Simulation summary

GaN, B–N complex (B<sub>Ga</sub>–N<sub>i</sub>), charge +2, spin 1/2, about Cs symmetry, nucleus: N with 1 N at 1.39 Å and 2 Ga at 2.00 to 2.01 Å, 1.39 Å from the atom with the most spin, mean of 2 alike by HSE06 => nitrogen-14 hyperfine interaction tensor eigenvalue closest to zero -4.39 MHz, intermediate-magnitude principal value of the ¹⁴N hyperfine tensor -4.99 MHz, A(¹⁴N) principal value (largest in magnitude) 16.4 MHz, core polarisation term of the ¹⁴N isotropic HFCC -5.86 MHz
beta-Si<sub>3</sub>N<sub>4</sub>, Si-on-N antisite defect, charge +2, spin 1/2, on the N site with 3 Si at a mean 1.73 Å, about C1 symmetry, nucleus: N with 3 Si at 1.68 to 1.75 Å, 3.03 Å from the atom with the most spin by HSE06 => nitrogen-14 hyperfine interaction tensor eigenvalue closest to zero 12.5 MHz, intermediate-magnitude principal value of the ¹⁴N hyperfine tensor 12.8 MHz, A(¹⁴N) principal value (largest in magnitude) 28.1 MHz, core polarisation term of the ¹⁴N isotropic HFCC -4.91 MHz
AlN, O–vacancy complex (O<sub>N</sub>–V<sub>Al</sub>), charge -1, spin 1/2, about C1 symmetry, nucleus: N with 4 Al at 1.88 to 1.90 Å, 2.9 Å from the atom with the most spin by HSE06 => nitrogen-14 hyperfine interaction tensor eigenvalue closest to zero 1.56 MHz, intermediate-magnitude principal value of the ¹⁴N hyperfine tensor 1.56 MHz, A(¹⁴N) principal value (largest in magnitude) 6.83 MHz, core polarisation term of the ¹⁴N isotropic HFCC -1.57 MHz
Si2N2O (Cmc21), O on N's site next to a vacancy of N, charge -1, spin 1/2, about C1 symmetry, nucleus: N with 3 Si at 1.69 to 1.88 Å, 1.88 Å from the atom with the most spin by HSE06 => nitrogen-14 hyperfine interaction tensor eigenvalue closest to zero 59.8 MHz, intermediate-magnitude principal value of the ¹⁴N hyperfine tensor 60.0 MHz, A(¹⁴N) principal value (largest in magnitude) 67.7 MHz, core polarisation term of the ¹⁴N isotropic HFCC -1.36 MHz
monoclinic HfO<sub>2</sub> (P2<sub>1</sub>/c, no. 14), H–N complex (H<sub>i</sub>–N<sub>i</sub>), charge +1, spin 1/2, about C1 symmetry, nucleus: N with 1 H at 1.05 Å, 1 O at 1.35 Å and 4 Hf at 2.18 to 2.83 Å, part of the defect and with the most spin by HSE06 (remark: this charge is never the stable one) => nitrogen-14 hyperfine interaction tensor eigenvalue closest to zero -6.37 MHz, intermediate-magnitude principal value of the ¹⁴N hyperfine tensor -7.48 MHz, A(¹⁴N) principal value (largest in magnitude) 109 MHz, core polarisation term of the ¹⁴N isotropic HFCC -38.4 MHz
BN (F-43m, no. 216), N-site C, charge 0, spin 1/2, about C3v symmetry, nucleus: N with 4 B at 1.53 to 1.58 Å, 2.62 Å from the atom with the most spin, mean of 3 alike by HSE06 => nitrogen-14 hyperfine interaction tensor eigenvalue closest to zero 1.17 MHz, intermediate-magnitude principal value of the ¹⁴N hyperfine tensor 1.23 MHz, A(¹⁴N) principal value (largest in magnitude) 9.40 MHz, core polarisation term of the ¹⁴N isotropic HFCC -2.43 MHz
low quartz (SiO<sub>2</sub>), N–F complex (N<sub>O</sub>–F<sub>i</sub>), charge +1, spin 1/2, about C1 symmetry, nucleus: N with 1 F at 1.33 Å and 2 Si at 1.84 to 1.85 Å, part of the defect and with the most spin by HSE06 => nitrogen-14 hyperfine interaction tensor eigenvalue closest to zero -5.10 MHz, intermediate-magnitude principal value of the ¹⁴N hyperfine tensor -6.58 MHz, A(¹⁴N) principal value (largest in magnitude) 122 MHz, core polarisation term of the ¹⁴N isotropic HFCC -42.3 MHz
corundum (Al<sub>2</sub>O<sub>3</sub>), N–vacancy complex (N<sub>O</sub>–V<sub>O</sub>), charge 0, spin 1/2, about C1 symmetry, nucleus: N with 4 Al at 1.83 to 1.88 Å, part of the defect, 4.12 Å from the atom with the most spin by HSE06 => nitrogen-14 hyperfine interaction tensor eigenvalue closest to zero 9.17 MHz, intermediate-magnitude principal value of the ¹⁴N hyperfine tensor 9.19 MHz, A(¹⁴N) principal value (largest in magnitude) 18.7 MHz, core polarisation term of the ¹⁴N isotropic HFCC -2.83 MHz
Si, Au–N complex (Au<sub>Si</sub>–N<sub>Si</sub>), charge +1, spin 1/2, about C1 symmetry, nucleus: N with 3 Si at 1.85 to 1.86 Å, part of the defect, 4.39 Å from the atom with the most spin by HSE06 => nitrogen-14 hyperfine interaction tensor eigenvalue closest to zero -0.22 MHz, intermediate-magnitude principal value of the ¹⁴N hyperfine tensor -0.46 MHz, A(¹⁴N) principal value (largest in magnitude) 0.67 MHz, core polarisation term of the ¹⁴N isotropic HFCC -0.19 MHz